DFT results

the Ti-Nb-Pt compound Ti4Nb3Pt2 (space group #164) was studied in DFT-HSE06, where its DOS near EF (about ±0.2 eV) equals 0.452 states/eV per atom.

Within DFT-r2SCAN, U2RuC2 (uranium ruthenium carbide) (space group #139) is found to have a DOS near EF (about ±0.2 eV) of 0.713 states/eV per atom, a spin polarisation of the electronic states near the Fermi level of 66.35 % and a maximum site-projected spin moment of 0.884 μ_B.

Within DFT-r2SCAN, the (100) surface plane of BaMnRuP2 (barium manganese ruthenium phosphide) (space group #119) (5.8 Å thick) is found to have a DOS near EF (about ±0.2 eV) of 0.598 states/eV per atom, a spin polarisation of the electronic states near the Fermi level of -25.10 % and a maximum site-projected spin moment of 3.443 μ_B.

Within DFT-r2SCAN, CaRu2C2 (calcium ruthenium carbide) (space group #139) is found to have a DOS near EF (about ±0.2 eV) of 0.354 states/eV per atom.

Within rev-vdW-DF2, the (001) surface of TaMoB (space group Cmcm) (6.3 Å film) is found to have a DOS near EF (about ±0.2 eV) of 0.548 states/eV per atom.

Within TM, Ca2O2Cl3 (space group #12) is found to have a DOS near EF (about ±0.2 eV) of 0.625 states/eV per atom.

CaVB4 (space group P6/mmm) was studied in DFT-HSE06, where its DOS near EF (about ±0.2 eV) equals 0.317 states/eV per atom.

Within DFT (LDA), Ti4N3 (space group I4/mmm) is found to have a DOS near EF (about ±0.2 eV) of 0.554 states/eV per atom.

Within DFT (LDA), the (110) surface plane of CuSnSb2 (copper tin antimonide) (space group #122) (6.5 Å thick) (remark: doubtful) is found to have a DOS near EF (about ±0.2 eV) of 0.587 states/eV per atom.

Ta4W2Mo3 (space group P-3m1) was studied in DFT-r2SCAN, where its DOS near EF (about ±0.2 eV) equals 0.575 states/eV per atom.

Within DFT (LDA), the (100) surface plane of Zr-Ni-Ag compound Zr2Ni2Ag (space group #127) (10.5 Å thick) (remark: doubtful: the average over energy may be far from the value at the Fermi level itself, and can even change the other way) is found to have a DOS near EF (about ±0.2 eV) of 0.750 states/eV per atom.

Within DFT-PBEsol, the Y-Ag-Zn compound Y3AgZn2 (space group #123) is found to have a DOS near EF (about ±0.2 eV) of 0.948 states/eV per atom.

Within DFT-PBEsol, the (100) surface plane of Cr-Pd compound CrPd8 (space group #139) (8.2 Å thick) (remark: not the ground state) is found to have a DOS near EF (about ±0.2 eV) of 1.769 states/eV per atom, a spin polarisation of the electronic states near the Fermi level of 35.74 % and a maximum site-projected spin moment of 2.723 μ_B.

Within DFT-r2SCAN, the (10-10) surface of NbCo (space group P63/mmc) (8.6 Å film) is found to have a DOS near EF (about ±0.2 eV) of 1.153 states/eV per atom.

The (0001) surface plane of IrZn2Ge (iridium zinc germanide) (space group #194) (8.2 Å thick) was studied in DFT-HSE06, where its DOS near EF (about ±0.2 eV) equals 0.195 states/eV per atom.

The (100) surface of Ni2HfGe2 (space group P4/nmm) (3.8 Å film) was studied in r2SCAN+rVV10, where its DOS near EF (about ±0.2 eV) equals 0.619 states/eV per atom.